Simulation summary

F-43m SiGe(110) on Pnma GdScO3(100) by r2SCAN+rVV10 with HSE06 band edges (remark: 4f levels left out) → valence band step from GdScO3 to SiGe 3.72 eV, conduction band step from GdScO3 to SiGe -1.55 eV
Fm-3m CaF2(111) on Cmcm InVO4(010) by r2SCAN+rVV10 with HSE06 band edges → valence band step from InVO4 to CaF2 -0.973 eV, conduction band step from InVO4 to CaF2 3.87 eV
AgGaS2(103)/Ag2ZnSnS4(103) interface by r2SCAN+rVV10 with HSE06 band edges → valence band step from Ag2ZnSnS4 to AgGaS2 -0.220 eV, conduction band step from Ag2ZnSnS4 to AgGaS2 0.726 eV
Tl2O(0001)/BaSnO3(100) interface by r2SCAN+rVV10 with HSE06 band edges → valence band step from BaSnO3 to Tl2O 1.56 eV, conduction band step from BaSnO3 to Tl2O -0.0657 eV